| formula | symmetry | case | method | remark | surface energy γ [J m-2] |
|---|---|---|---|---|---|
| Te | Pm-3m, cubic | (111)-oriented surface, thickness t = 9.1 Å | PET-MAD-S 1.6 (machine-learned potential) | - | 0.42 |
| barium calcium silver sulfide Ba2CaAg2S4 | C2/m, monoclinic | (010)-oriented surface, thickness t = 6.1 Å | vdW-DF-C09 | doubtful: it includes the strain energy of another functional's geometry | 1.25 |
| rubidium mercury oxide Rb2HgO2 | I4/mmm, tetragonal | (110)-oriented surface, thickness t = 8.7 Å | r2SCAN | - | 0.20 |
| Sc2Cu2In intermetallic | P4/mbm, tetragonal | (100)-oriented surface, thickness t = 14.3 Å | PET-OMAD-S (machine-learned potential) | - | 1.49 |
| ordered Sc2In0.5Al0.5 | P-6m2, hexagonal | (11-20)-oriented surface, thickness t = 4.9 Å | r2SCAN | - | 1.23 |
| ordered GeS0.5Te0.5 | P2_1/m, monoclinic | (010)-oriented surface, thickness t = 6.0 Å | LDA | doubtful: it includes the strain energy of another functional's geometry | 0.44 |
| Fe2CoNi3 | Cmmm | (010) surface, 15.7 Å film | r2SCAN | - | 2.56 |
| lanthanum indium oxide LaInO3 | P6_3/mmc, hexagonal | (11-20)-oriented surface, thickness t = 7.6 Å | TM | doubtful: it includes the strain energy of another functional's geometry | 1.04 |
| CoPt2 intermetallic | I4_1/amd, tetragonal | (110)-oriented surface, thickness t = 8.0 Å | r2SCAN | - | 2.11 |
| Ru2Ir3Co2 intermetallic | C2/m, monoclinic | (001)-oriented surface, thickness t = 15.6 Å | PBEsol | - | 3.14 |
| calcium silver gold arsenide Ca2AgAuAs2 | P-6m2, hexagonal | (11-20)-oriented surface, thickness t = 6.6 Å | PET-MAD-S 1.6 (machine-learned potential) | - | 0.88 |
| strontium sulfide SrS2 | C2/c, monoclinic | (010)-oriented surface, thickness t = 11.2 Å | MACE-MPA-0 (machine-learned potential) | - | 0.73 |
| YNiGa2 intermetallic | Cmcm, orthorhombic | (001)-oriented surface, thickness t = 13.1 Å | PBEsol | - | 1.69 |
| lutetium titanium oxide Lu2TiO5 | Cmcm, orthorhombic | (001)-oriented surface, thickness t = 10.3 Å | r2SCAN | - | 1.53 |
| WCr2 intermetallic | P6_3/mmc, hexagonal | (10-10)-oriented surface, thickness t = 8.2 Å | HSE06 | doubtful: it includes the strain energy of another functional's geometry | 3.49 |
| Sr6Pt2Au | P-31m | (10-11) surface, 9.5 Å film | r2SCAN | - | 0.53 |
| yttrium iron boride YFeB | P4/nmm, tetragonal | (101)-oriented surface, thickness t = 12.7 Å | HSE06 | doubtful: it includes the strain energy of another functional's geometry | 1.75 |
| molybdenum gallium carbide Mo2GaC | R3m, rhombohedral | (11-20)-oriented surface, thickness t = 9.0 Å | r2SCAN+D3(BJ)+SOC | doubtful: it includes the strain energy of another functional's geometry | 2.74 |
| CuSbTe | Pnma, orthorhombic | (010)-oriented surface, thickness t = 8.6 Å | MACE-MPA-0 (machine-learned potential) | - | 0.26 |
| YMnAu4 intermetallic | P4/mmm, tetragonal | (110)-oriented surface, thickness t = 10.0 Å | LDA | doubtful: it includes the strain energy of another functional's geometry | 1.45 |
| gold indium antimonide Au3In3Sb | R-3, rhombohedral | (10-11)-oriented surface, thickness t = 13.2 Å | r2SCAN | - | 0.51 |
| ScAgCuIn intermetallic | F-43m, cubic | (110)-oriented surface, thickness t = 13.8 Å | PET-MAD-S 1.6 (machine-learned potential) | - | 1.22 |
| In3NP2 | Imm2, orthorhombic | (100)-oriented surface, thickness t = 7.9 Å | PET-MAD-S 1.6+D3(BJ) (machine-learned potential) | - | 0.89 |
| TiNb2Ga2 intermetallic | P4/mbm, tetragonal | (101)-oriented surface, thickness t = 12.4 Å | MACE-MPA-0 (machine-learned potential) | - | 2.08 |
| CaAu2Al intermetallic | R-3m, rhombohedral | (11-20)-oriented surface, thickness t = 8.9 Å | r2SCAN+D3(BJ)-ATM | - | 1.18 |
| Ti3MoGa2 intermetallic | Cmmm, orthorhombic | (010)-oriented surface, thickness t = 12.9 Å | PBEsol | - | 1.82 |
| Co3Cu4 intermetallic | I4mm, tetragonal | (100)-oriented surface, thickness t = 5.0 Å | PBEsol | doubtful: the cells may differ in a second way, such as a distortion that only some of them made, so their differences needn't come from the stated change | 2.11 |
| α-AgAlO2 | - | (10-10)-oriented surface, thickness t = 5.0 Å | PBEsol | - | 1.65 |
| ZrFeRhGa intermetallic | F-43m, cubic | (110)-oriented surface, thickness t = 8.6 Å | PBEsol | - | 2.07 |
| La5Se4S | I4/mmm | (110) surface, 12.0 Å film | LDA | doubtful: it includes the strain energy of another functional's geometry | 0.69 |
| ordered Mg0.5Cd0.5S | Pmc2_1, orthorhombic | (010)-oriented surface, thickness t = 7.0 Å | PBEsol | - | 0.41 |
| Zr4NiGa intermetallic | I422, tetragonal | (100)-oriented surface, thickness t = 13.3 Å | OFR2 | doubtful: it includes the strain energy of another functional's geometry | 1.96 |